Computed values

With HSE06 with r2SCAN's spin-orbit shift, we obtain for the 2D heterostructure Mo0.5W0.5Te2/GaTe a theoretical Eg(GaTe) of 2.11 eV and a theoretical Eg(Mo0.5W0.5Te2) of 1.29 eV.
Calculations on the 2D heterostructure BN/CdI2 with HSE06 with r2SCAN's spin-orbit shift yield a theoretical Eg(CdI2) of 3.12 eV and a theoretical Eg(BN) of 5.65 eV.
Calculations on the 2D heterostructure SnS2/WSeS with HSE06 with r2SCAN's spin-orbit shift yield a theoretical Eg(WSeS) of 1.90 eV and a theoretical Eg(SnS2) of 2.46 eV.
With HSE06 with r2SCAN's spin-orbit shift, we obtain for the 2D heterostructure ZrSe2/PtSe2 a theoretical Eg(PtSe2) of 1.74 eV and a theoretical Eg(ZrSe2) of 1.08 eV.
With HSE06 with r2SCAN's spin-orbit shift, we obtain for the 2D heterostructure MoSeTe/PtSSe a theoretical Eg(PtSSe) of 2.11 eV and a theoretical Eg(MoSeTe) of 1.59 eV.
With HSE06 with r2SCAN's spin-orbit shift, we obtain for the 2D heterostructure GaSe/WSTe a theoretical Eg(WSTe) of 1.65 eV and a theoretical Eg(GaSe) of 2.98 eV.
Calculations on PtO2 on SnSe2 with HSE06 with r2SCAN's spin-orbit shift yield a theoretical Eg(SnSe2) of 1.45 eV and a theoretical Eg(PtO2) of 3.43 eV.
Calculations on the 2D heterostructure ZrNI/PbI2 with HSE06 with r2SCAN's spin-orbit shift yield a theoretical Eg(PbI2) of 2.54 eV and a theoretical Eg(ZrNI) of 1.17 eV.
With HSE06 with r2SCAN's spin-orbit shift, we obtain for the 2D heterostructure Sb2Te3/SnS a theoretical Eg(SnS) of 2.13 eV and a theoretical Eg(Sb2Te3) of 0.718 eV.
Calculations on the 2D heterostructure GaGeTe/SnS with HSE06 with r2SCAN's spin-orbit shift yield a theoretical Eg(SnS) of 2.13 eV and a theoretical Eg(GaGeTe) of 1.58 eV.
With HSE06 with r2SCAN's spin-orbit shift, we obtain for the 2D heterostructure HfSe2/phosphorene a theoretical Eg(phosphorene) of 1.55 eV and a theoretical Eg(HfSe2) of 1.13 eV.
With HSE06 with r2SCAN's spin-orbit shift, we obtain for ZrSe2 on GeS a theoretical Eg(GeS) of 2.38 eV and a theoretical Eg(ZrSe2) of 1.08 eV.
With HSE06 with r2SCAN's spin-orbit shift, we obtain for HfSSe on PtSSe a theoretical Eg(PtSSe) of 2.11 eV and a theoretical Eg(HfSSe) of 1.41 eV.
With HSE06 with r2SCAN's spin-orbit shift, we obtain for the 2D heterostructure antimonene/MoSi2N4 a theoretical Eg(MoSi2N4) of 2.40 eV and a theoretical Eg(antimonene) of 1.47 eV.
With HSE06 with r2SCAN's spin-orbit shift, we obtain for the 2D heterostructure WSi2N4/HfS2 a theoretical Eg(HfS2) of 2.01 eV and a theoretical Eg(WSi2N4) of 2.73 eV.
With HSE06 with r2SCAN's spin-orbit shift, we obtain for the 2D heterostructure PtSeS/HgI2 a theoretical Eg(HgI2) of 2.56 eV and a theoretical Eg(PtSeS) of 2.11 eV.
Calculations on AlOCl on BiClTe with HSE06 with r2SCAN's spin-orbit shift yield a theoretical Eg(BiClTe) of 1.54 eV and a theoretical Eg(AlOCl) of 7.51 eV.
Calculations on the 2D heterostructure BiTeBr/MoSSe with HSE06 with r2SCAN's spin-orbit shift yield a theoretical Eg(MoSSe) of 1.94 eV and a theoretical Eg(BiTeBr) of 1.41 eV.
Calculations on the 2D heterostructure WSeS/Bi2Se3 with HSE06 with r2SCAN's spin-orbit shift yield a theoretical Eg(Bi2Se3) of 0.915 eV and a theoretical Eg(WSeS) of 1.90 eV.
With HSE06 with r2SCAN's spin-orbit shift, we obtain for the 2D heterostructure WSe2/SnSe2 a theoretical Eg(SnSe2) of 1.45 eV and a theoretical Eg(WSe2) of 1.72 eV.
Calculations on the 2D heterostructure CaI2/ZrNBr with HSE06 with r2SCAN's spin-orbit shift yield a theoretical Eg(ZrNBr) of 2.58 eV and a theoretical Eg(CaI2) of 4.65 eV.
Calculations on the 2D heterostructure SnSe2/Mo0.75W0.25S2 with HSE06 with r2SCAN's spin-orbit shift yield a theoretical Eg(Mo0.75W0.25S2) of 2.06 eV and a theoretical Eg(SnSe2) of 1.45 eV.
With HSE06 with r2SCAN's spin-orbit shift, we obtain for the 2D heterostructure PtSeS/Mo0.75W0.25Te2 a theoretical Eg(Mo0.75W0.25Te2) of 1.33 eV and a theoretical Eg(PtSeS) of 2.11 eV.
Calculations on the 2D heterostructure SnO/BiOBr with HSE06 with r2SCAN's spin-orbit shift yield a theoretical Eg(BiOBr) of 3.08 eV and a theoretical Eg(SnO) of 3.96 eV.